Computed values

The band of the symmetric Si-Cl stretch of Cl bonded to Si (mixed with the Hf-O stretch of O bonded to three Hf and Si; skeletal bend at Si bonded to two Cl, two O and Si; the lower in wavenumber of 2 such; one mode per cell) at the reacting site after the step O-H* + Si2Cl6 → O-Si(SiCl3)Cl2* + HCl (SiCl3 = trichlorosilyl) on hydroxylated monoclinic HfO2(-111), with 2.3 terminal OH and 2.3 bridging OH per nm² (1.3 nm² cell) was studied in rev-vdW-DF2 (remark: the product may have lower forms), where its mean bond length ⟨r⟩ of the stretching bonds equals 2.067 angstrom.
The band of the antisymmetric N-C stretch of CH3 bonded to N (mixed with the rock of CH3 bonded to C; 2 modes per cell) at the reacting site after the step O-H* + Mo(NtBu)2(NMe2)2 → O-Mo(NtBu)2(NMe2)* + HNMe2 on α-cristobalite SiO2(101) with 4.9 single silanols per nm² (1.6 nm² cell) was studied in rev-vdW-DF2 (remark: the product may have lower forms), where its mean bond length ⟨r⟩ of the stretching bonds equals 1.458 angstrom.
The band of the symmetric C-H stretch of CH3 bonded to C (one mode per cell) at the reacting site after the step O-H* + Si(nPr)Cl3 → O-Si(nPr)Cl2* + HCl on hydroxylated α-Al₂O₃(0001) (15.3 bridging OH/nm²) (1.4 nm² cell) was studied in GGA-PBEsol (remark: the product may have lower forms), where its mean bond length ⟨r⟩ of the stretching bonds equals 1.106 angstrom.
Within GGA-PBEsol, the band of the C-H stretch of CH3 bonded to N (the 2nd highest in wavenumber of 6 such; 2 modes per cell) at the reacting site after the step Hf(NMe2)4 → Hf(NMe2)3* + NMe2* on clean AlN(101̄0) slab (0.9 nm² cell) (remark: the product may have lower forms) is found to have a mean bond length ⟨r⟩ of the stretching bonds of 1.100 angstrom.
Within r2SCAN+rVV10, the band of the Si-H stretch of SiH bonded to three Si (one mode per cell) at the reacting site after the step Cl* + H* → HCl(g) (at two top atoms that face each other across a trough (Ge-Cl and Ge-H)) on H-terminated Si(110) (apart from the reaction site) (1.3 nm² cell) (remark: the product may have lower forms) is found to have a mean bond length ⟨r⟩ of the stretching bonds of 1.495 angstrom and a Cartesian harmonic force constant k coupling the two atoms along their bond of 15.8 eV/Å².
The band of the C-C stretch of CH3 bonded to C (mixed with the N-C stretch of CH3 bonded to N; the higher in wavenumber of 2 such; 2 modes per cell) at the reacting site before the step N-Hf(NH2)(NEtMe)2* + NH3 → N-Hf(NH2)2(NEtMe)* + HNEtMe (earlier: Hf(NEtMe)4 binds at N-H and loses NEtMe as HNEtMe, then NH3 replaces the grafted group's NEtMe with NH2, releasing HNEtMe) on β-Si₃N₄(0001) with surface densities of 6.0 nm⁻² for NH₂ and 6.0 nm⁻² for NH (1.5 nm² cell) was studied in rev-vdW-DF2, where its mean bond length ⟨r⟩ of the stretching bonds equals 1.528 angstrom.
Within rev-vdW-DF2, the band of the symmetric B-H stretch of BH2 bonded to two Ge (one mode per cell) at the reacting site after the step B2H6(g) → BH3* + BH3(g) (at the two atoms of one dimer (bare Ge and bare Ge)) on Ge(001)-(2×1):H surface (termination intact outside the sites involved) (2.6 nm² cell) (remark: the product may have lower forms) is found to have a mean bond length ⟨r⟩ of the stretching bonds of 1.204 angstrom.
Within GGA-PBEsol, the band of the Ir-H stretch of IrH bonded to 9 Ir (one mode per cell) at the reacting site after the step Pt(MeCp)Me3 → C9H15Pt* + H* (Pt(MeCp)Me3 dissociates at a C-H bond of the ring's methyl) on pristine Ir(111) (1.0 nm² cell) (remark: the product may have lower forms) is found to have a mean bond length ⟨r⟩ of the stretching bonds of 1.600 angstrom.
The band of the symmetric B-H stretch of BH2 bonded to two Si (one mode per cell) at the reacting site after the step B2H6(g) → BH3* + BH3(g) (at the two atoms of one dimer (bare Si and bare Si)) on H/Si₀.₂₅Ge₀.₇₅(001)-(2×1) (covered except at the reacting site) (2.5 nm² cell) was studied in GGA-PBEsol (remark: the product may have lower forms), where its mean bond length ⟨r⟩ of the stretching bonds equals 1.211 angstrom.
The band of the antisymmetric Ti-N stretch of N bonded to two C, Ru and Ti (mixed with the skeletal bend at N bonded to two C, Ru and Ti; one mode per cell) at the reacting site after the step Ti(NMe2)4 → Ti(NMe2)3* + NMe2* on pristine Ru(0001) (1.0 nm² cell) was studied in GGA-PBEsol (remark: the product may have lower forms), where its mean bond length ⟨r⟩ of the stretching bonds equals 2.036 angstrom.
Within r2SCAN+rVV10, the band of the O-H stretch of OH bonded to Ga and In (one mode per cell) at the reacting site before the step O-HfCl3* + H2O → O-HfCl2(OH)* + HCl (earlier: HfCl4 binds at O-H and loses Cl as HCl) on InGaZnO₄ (amorphous, surface OH: 6.9 nm⁻²) (1.2 nm² cell) (remark: one small patch, and a learned potential made the glass; other bonds also changed, which the equation doesn't show) is found to have a mean bond length ⟨r⟩ of the stretching bonds of 0.965 angstrom and a Cartesian harmonic force constant k coupling the two atoms along their bond of 48.7 eV/Å².
Within rev-vdW-DF2, the band of the antisymmetric C-H stretch of CH3 bonded to two Rh (one mode per cell) at the reacting site after the step OMe* → O* + CH3* (earlier: OMe is adsorbed alone) on bare Rh(111) (1.0 nm² cell) (remark: the product may have lower forms) is found to have a mean bond length ⟨r⟩ of the stretching bonds of 1.102 angstrom.